HSE06 run on β-Si3N4 [P63/m], Ge on Si's site next to a vacancy of N, on the N site with 3 Si neighbours at a mean 1.73 Å, net spin 0 μB at charge +1 and 1 μB at charge 0, in a metastable form at charge +1 (remark: such values missed their lab check) finished: E(q = +1, R_eq of q = 0) − E(q = +1, R_eq of q = +1) = 0.99 eV, mean number of phonons emitted (Huang–Rhys factor) on relaxing in charge state +1 from the charge 0 geometry = 23, effective phonon energy at charge +1, +1/0 configuration coordinate = 36 meV, E(q = 0, R_eq of q = +1) − E(q = 0, R_eq of q = 0) = 1.03 eV, mean number of phonons emitted (Huang–Rhys factor) on relaxing in charge state 0 from the charge +1 geometry = 23, effective phonon energy at charge 0, +1/0 configuration coordinate = 39 meV
HISS run on monoclinic hafnia, C_{O}, on the O site with 3 Hf neighbours at a mean 2.08 Å, net spin 1 μB at charge +3 and 0 μB at charge +2 (remark: it has rearranged away from the named sites; one charge is never the lowest (negative U); the spin is unsure; such values missed their lab check) finished: E(q = +3, R_eq of q = +2) − E(q = +3, R_eq of q = +3) = 1.28 eV, mean number of phonons emitted (Huang–Rhys factor) on relaxing in charge state +3 from the charge +2 geometry = 29, effective phonon energy at charge +3, +3/+2 configuration coordinate = 39 meV, E(q = +2, R_eq of q = +3) − E(q = +2, R_eq of q = +2) = 1.20 eV, mean number of phonons emitted (Huang–Rhys factor) on relaxing in charge state +2 from the charge +3 geometry = 28, effective phonon energy at charge +2, +3/+2 configuration coordinate = 37 meV
r2SCAN run on α-quartz silicon dioxide, Hᵢ-Fᵢ complex, net spin 1 μB at charge -1 and 0 μB at charge -2 (remark: one charge is never the lowest (negative U); the pair isn't bound at some charges; such values missed their lab check) finished: E(q = -1, R_eq of q = -2) − E(q = -1, R_eq of q = -1) = 1.80 eV, mean number of phonons emitted (Huang–Rhys factor) on relaxing in charge state -1 from the charge -2 geometry = 51, effective phonon energy at charge -1, -1/-2 configuration coordinate = 30 meV, E(q = -2, R_eq of q = -1) − E(q = -2, R_eq of q = -2) = 2.34 eV, mean number of phonons emitted (Huang–Rhys factor) on relaxing in charge state -2 from the charge -1 geometry = 41, effective phonon energy at charge -2, -1/-2 configuration coordinate = 52 meV
r2SCAN run on diamond cubic silicon [Fd3̄m], Cᵢ-Ga_{Si} complex, net spin 1 μB at charge 0 and 0 μB at charge -1, in a metastable form at charge 0 (remark: such values missed their lab check) finished: E(q = 0, R_eq of q = -1) − E(q = 0, R_eq of q = 0) = 0.08 eV, mean number of phonons emitted (Huang–Rhys factor) on relaxing in charge state 0 from the charge -1 geometry = 3.0, effective phonon energy at charge 0, 0/-1 configuration coordinate = 28 meV, E(q = -1, R_eq of q = 0) − E(q = -1, R_eq of q = -1) = 0.09 eV, mean number of phonons emitted (Huang–Rhys factor) on relaxing in charge state -1 from the charge 0 geometry = 3.1, effective phonon energy at charge -1, 0/-1 configuration coordinate = 28 meV